Computed values

Calculations on an O atom (in C12H28HfO4; bonded to C and Hf, and to Si of the surface) of reacted Hf(OiPr)4 (split into C9H21HfO3 (on O) and C3H7O (on Si)) on amorphous SiO2 surface with Si-CH3 species at an areal density of 4.1 nm⁻² (at a coverage of 0.34/nm²) with HSE06 ΔSCF on r2SCAN+rVV10 geometries (remark: its lab check passed, but had no case like this; one small patch, and a learned potential made the glass; other products may be lower) yield a BE(O 1s) relative to E_vac of the surface prior to adsorption (single-line experimental calibration) of 537.60 eV and an O 1s core-level shift with respect to the substrate line of 0.32 eV.
Calculations on Sn at the Hf position neighboring a Cu interstitial defect (Sn_Hf–Cu_i) in monoclinic hafnia (space group P21/c) (charge +2, spin 1/2, about C1 symmetry, nucleus: Sn with 7 O at 2.03 to 2.37 Å and 1 Cu at 2.53 Å, part of the defect, 2.53 Å from the atom with the most spin) with r2SCAN on HSE06 geometries yield a spin-up minus spin-down electron count in the atom's Voronoi cell of -0.003 electrons.